Simulation summary

- bilayer 3R-WSe$_{2}$ with stacking sequence AbA-BcB from bottom to top, site letters run upward, anions uppercase, doped between two symmetric gate electrodes, Fermi statistics at 300 K, nuclei fixed, step = V$_{above}$ − V$_{below}$ with each vacuum potential extrapolated to mid-height between the outermost atoms: rev-vdW-DF2 (remark: the same calculation in r2SCAN+rVV10 missed its lab check) electrostatic potential step with 3×10¹³ electrons per cm² -22.7 mV
- 4-layer stack of InSe in AbbA BccB AbbA BccB stacking, site letters run upward, anions uppercase, doped between two symmetric gate electrodes, Fermi statistics at 300 K, nuclei fixed, step = V$_{above}$ − V$_{below}$ with each vacuum potential extrapolated to mid-height between the outermost atoms: r²SCAN+rVV10 (remark: this method missed its lab check) electrostatic potential step with 3×10¹³ electrons per cm² -6.7 mV
- a parallel bilayer of WS2 on MoS2 in AbA CaC stacking, sites lettered from the bottom, anions in capitals, strained to a common lattice, doped by two symmetric gates, carriers at 300 K, atoms held fixed, steps are vacuum above minus below, each extrapolated to the plane midway between the outermost atoms: LDA (remark: the same calculation in r2SCAN+rVV10 missed its lab check) electrostatic potential step with 3×10¹³ electrons per cm² 169.9 mV
- a 4-layer stack of WS2 in AbA BcB CaC AbA stacking, sites lettered from the bottom, anions in capitals, doped by two symmetric gates, carriers at 300 K, atoms held fixed, steps are vacuum above minus below, each extrapolated to the plane midway between the outermost atoms: r²SCAN+rVV10 (remark: this method missed its lab check) electrostatic potential step with 3×10¹³ electrons per cm² -18.4 mV
- a 3-layer stack of H-MoTe2 in AbA BcB AbA stacking, sites lettered from the bottom, anions in capitals, doped by two symmetric gates, carriers at 300 K, atoms held fixed, steps are vacuum above minus below, each extrapolated to the plane midway between the outermost atoms: rev-vdW-DF2 (remark: the same calculation in r2SCAN+rVV10 missed its lab check) electrostatic potential step with 3×10¹³ electrons per cm² 0.0 mV
- a parallel bilayer of MoS2 in AbA BcB stacking, sites lettered from the bottom, anions in capitals, doped by two symmetric gates, carriers at 300 K, atoms held fixed, steps are vacuum above minus below, each extrapolated to the plane midway between the outermost atoms: r²SCAN+rVV10 (remark: this method missed its lab check) electrostatic potential step with 3×10¹³ electrons per cm² -16.2 mV
- AbA/BcB/CaC-stacked 3-layer MoSe$_{2}$, site letters run upward, anions uppercase, doped between two symmetric gate electrodes, Fermi statistics at 300 K, nuclei fixed, step = V$_{above}$ − V$_{below}$ with each vacuum potential extrapolated to mid-height between the outermost atoms: LDA (remark: the same calculation in r2SCAN+rVV10 missed its lab check) electrostatic potential step with 3×10¹³ electrons per cm² -67.7 mV
- antiparallel bilayer PtS$_{2}$ with AbC AcB stacking, site letters run upward, anions uppercase, doped between two symmetric gate electrodes, Fermi statistics at 300 K, nuclei fixed, step = V$_{above}$ − V$_{below}$ with each vacuum potential extrapolated to mid-height between the outermost atoms: r²SCAN+rVV10 (remark: this method missed its lab check) electrostatic potential step with 3×10¹³ electrons per cm² 59.6 mV
- antiparallel bilayer HfS$_{2}$ with AbC AcB stacking, site letters run upward, anions uppercase, doped between two symmetric gate electrodes, Fermi statistics at 300 K, nuclei fixed, step = V$_{above}$ − V$_{below}$ with each vacuum potential extrapolated to mid-height between the outermost atoms: r²SCAN+rVV10 (remark: this method missed its lab check) electrostatic potential step with 3×10¹³ electrons per cm² 5.2 mV